Computed values

* hexagonal Ca-In compound CaIn3 [P6_3/mmc, no. 194], neutral missing Ca atom, 24-atom cell, Ca-rich: r2SCAN+SOC (remark: doubtful: it includes the strain energy of another functional's geometry) formation energy 1.91 eV
* trigonal Ag-In compound Ag5In3 [P3m1, no. 156], neutral missing Ag atom (site 4 of 5), 32-atom cell, Ag-rich: WC (remark: doubtful: it includes the strain energy of another functional's geometry) formation energy 0.81 eV
* C14 Laves phase ScTc2, neutral missing Sc atom, 36-atom cell, Sc-rich: PET-OMAD-S (machine-learned potential) formation energy 4.60 eV
* tetragonal Zr-Rh-Co compound Zr4RhCo [I422, no. 97], neutral interstitial B, 24-atom cell, from the pure elements: DFT (PBEsol) formation energy -0.05 eV
* TaNb14Sn [P4/mmm], neutral Ta-on-Nb antisite (site 2 of 5), 32-atom cell, from the pure elements: HSE06 hybrid DFT (remark: doubtful: it includes the strain energy of another functional's geometry) formation energy 0.07 eV
* cubic Mg-Ru-Ni-Al compound MgRuNiAl [F-43m, no. 216], neutral Al on the Ni site, 32-atom cell, from the pure elements: mBEEF (remark: doubtful: it includes the strain energy of another functional's geometry) formation energy 0.31 eV
* orthorhombic Sr2SiS4 [Ama2, no. 40], neutral missing Si atom, 28-atom cell, from the pure elements: MS-PBEl (remark: doubtful: it includes the strain energy of another functional's geometry) formation energy 4.66 eV
* tetragonal ordered Mg0.25Cd0.25Zn0.5O [I-4, no. 82], neutral missing Zn atom (site 1 of 2), 32-atom cell, from the pure elements: HSE06 hybrid DFT formation energy 6.33 eV
* tetragonal Zr-Cu-Zn compound Zr2Cu2Zn [P4/mbm, no. 127], neutral missing Zr atom, 30-atom cell, from the pure elements: DFT-LDA (remark: doubtful: it includes the strain energy of another functional's geometry) formation energy 3.57 eV
* hexagonal LaScNiP2 (lanthanum scandium nickel phosphide) [P6_3mc, no. 186], neutral missing La atom, 30-atom cell, from the pure elements: HSE06 hybrid DFT (remark: doubtful: it includes the strain energy of another functional's geometry) formation energy 6.09 eV
* tetragonal InGa6As7 (indium gallium arsenide) [I-4m2, no. 119], neutral In on the Ga site (site 3 of 3), 28-atom cell, from the pure elements: r2SCAN meta-GGA formation energy 0.29 eV
* RbTlS5 [Cm], neutral Tl vacancy, 28-atom cell, from the pure elements: DFT (PBEsol) formation energy 1.35 eV
* BaNi2SnSb [P4/nmm], neutral Ba vacancy, 30-atom cell, from the pure elements: r2SCAN meta-GGA formation energy 3.65 eV
* tetragonal CaB2H8 [P4_2/m, no. 84], neutral H self-interstitial, 44-atom cell, from the pure elements: HSE06 hybrid DFT (remark: doubtful: it includes the strain energy of another functional's geometry) formation energy 3.27 eV
* monoclinic ordered BiSbSe1.5Te1.5 [C2/m, no. 12], neutral missing Te atom (6-fold site), 30-atom cell, from the pure elements: MACE-MPA-0+D3(BJ) (machine-learned potential) formation energy 1.94 eV
* rhombohedral LiSc2BiO6 (lithium scandium bismuth oxide) [R3, no. 146], neutral interstitial Cu, 40-atom cell, from the pure elements: HSE06 hybrid DFT formation energy 0.30 eV